Simulation summary

crystal  functional  remark  result
Pbam Bi2Al4O9(010) on Pnma Sb2Se3(100)  r2SCAN+rVV10 with HSE06 band edges  -  VBO (Bi2Al4O9 relative to Sb2Se3) -1.30 eV; CBO (Bi2Al4O9 relative to Sb2Se3) 1.22 eV
P63/mmc CuAlO2(11-20) on C2/c Ta2O5(100)  r2SCAN+rVV10 with HSE06 band edges  -  VBO (CuAlO2 relative to Ta2O5) 2.80 eV; CBO (CuAlO2 relative to Ta2O5) 1.61 eV
rhombohedral CrBr3(0001)/t-ZrO2(101) junction  r2SCAN+rVV10 with HSE06 band edges  -  VBO (CrBr3 relative to ZrO2) 0.40 eV; CBO (CrBr3 relative to ZrO2) -2.29 eV
scheelite-type SrZnF4(001)/tetragonal AlInP2(001) [zincblende (100)] junction  r2SCAN+rVV10 with HSE06 band edges  -  VBO (SrZnF4 relative to AlInP2) -5.86 eV; CBO (SrZnF4 relative to AlInP2) -0.39 eV
rhombohedral Sr3P2O8(0001)/TiO2(101) (P4_2/mnm) junction  r2SCAN+rVV10 with HSE06 band edges  -  VBO (Sr3P2O8 relative to TiO2) 1.66 eV; CBO (Sr3P2O8 relative to TiO2) 5.82 eV
F-43m YPtSb(110) on F-43m ZnS(110)  r2SCAN+rVV10 with HSE06 band edges  -  VBO (YPtSb relative to ZnS) 2.24 eV; CBO (YPtSb relative to ZnS) -0.52 eV
P-4m2 AlGaAs2(001) [zincblende (100)] on P21/c ZnAs2(100)  r2SCAN+rVV10 with HSE06 band edges  -  VBO (AlGaAs2 relative to ZnAs2) 0.04 eV; CBO (AlGaAs2 relative to ZnAs2) 0.91 eV
cubic SiC2N4(111)/trigonal HfS2(0001) junction  r2SCAN+rVV10 with HSE06 band edges  -  VBO (SiC2N4 relative to HfS2) -0.74 eV; CBO (SiC2N4 relative to HfS2) 2.97 eV
Ia-3 In2O3(100) on Fd-3m ZnAl2S4(100)  r2SCAN+rVV10 with HSE06 band edges  -  VBO (In2O3 relative to ZnAl2S4) -1.47 eV; CBO (In2O3 relative to ZnAl2S4) -2.28 eV
P-4m2 Si3Ge(112) [diamond structure (110)] on R3c BiFeO3(11-20)  r2SCAN+rVV10 with HSE06 band edges  -  VBO (Si3Ge relative to BiFeO3) 2.35 eV; CBO (Si3Ge relative to BiFeO3) -0.21 eV
P21/m V2O5(001) on R-3m TlBiS2(0001)  r2SCAN+rVV10 with HSE06 band edges  -  VBO (V2O5 relative to TlBiS2) -2.73 eV
Pm-3m KMgH3(100) on Immm K2PtS2(011)  r2SCAN+rVV10 with HSE06 band edges  -  VBO (KMgH3 relative to K2PtS2) -0.90 eV; CBO (KMgH3 relative to K2PtS2) 0.31 eV
cubic GaAs(100)/monoclinic Ba2ZnO3(001) junction  r2SCAN+rVV10 with HSE06 band edges  -  VBO (GaAs relative to Ba2ZnO3) 2.57 eV; CBO (GaAs relative to Ba2ZnO3) -0.59 eV
tetragonal CdZnTe2(001) [zincblende (100)]/tetragonal HgCdTe2(001) [zincblende (100)] junction, coincidence cell 2  r2SCAN+rVV10  not checked against measurements  VBO (CdZnTe2 relative to HgCdTe2) -0.10 eV; CBO (CdZnTe2 relative to HgCdTe2) 0.96 eV
orthorhombic LaBO3(011)/monoclinic ScAl3N4(010) [wurtzite (11-20)] junction  r2SCAN+rVV10 with HSE06 band edges  -  VBO (LaBO3 relative to ScAl3N4) -1.27 eV; CBO (LaBO3 relative to ScAl3N4) 0.43 eV
tetragonal InGaP2(001) [zincblende (100)]/chalcopyrite MgGeP2(001) junction  r2SCAN+rVV10  not checked against measurements  VBO (InGaP2 relative to MgGeP2) 0.26 eV; CBO (InGaP2 relative to MgGeP2) -0.04 eV
hexagonal LaSeF(0001)/rhombohedral Bi2Se3(0001) junction  r2SCAN+rVV10 with HSE06 band edges  -  VBO (LaSeF relative to Bi2Se3) 0.85 eV
tetragonal ZnSnAs2(110)/cubic CuBr(110) junction  r2SCAN+rVV10 with dielectric-dependent hybrid r2SCAN band edges  not checked against measurements  VBO (ZnSnAs2 relative to CuBr) 0.90 eV; CBO (ZnSnAs2 relative to CuBr) -1.15 eV
I41/amd ScPO4(110) on Fm-3m CsH(100)  r2SCAN+rVV10 with HSE06 band edges  -  VBO (ScPO4 relative to CsH) -3.25 eV; CBO (ScPO4 relative to CsH) 0.24 eV
tetragonal Ba2ZrO4(001)/rhombohedral RbHoS2(0001) junction  r2SCAN+rVV10 with HSE06 band edges  4f levels left out  VBO (Ba2ZrO4 relative to RbHoS2) -2.20 eV; CBO (Ba2ZrO4 relative to RbHoS2) -0.74 eV
R-3m B6As(01-12) on Pca21 CoAsS(120)  r2SCAN+rVV10 with HSE06 band edges  -  VBO (B6As relative to CoAsS) -0.96 eV; CBO (B6As relative to CoAsS) 0.65 eV
orthorhombic GeS(100)/hexagonal SrCuAs(0001) junction  r2SCAN+rVV10 with HSE06 band edges  -  VBO (GeS relative to SrCuAs) -1.59 eV; CBO (GeS relative to SrCuAs) -0.42 eV
cubic GaAs(110)/orthorhombic LaGaO3(100) junction  r2SCAN+rVV10 with HSE06 band edges  -  VBO (GaAs relative to LaGaO3) 3.96 eV; CBO (GaAs relative to LaGaO3) -0.24 eV
F-43m BN(110) on P-4m2 HgCdTe2(001) [zincblende (100)]  r2SCAN+rVV10 with HSE06 band edges  -  VBO (BN relative to HgCdTe2) -3.08 eV; CBO (BN relative to HgCdTe2) 2.28 eV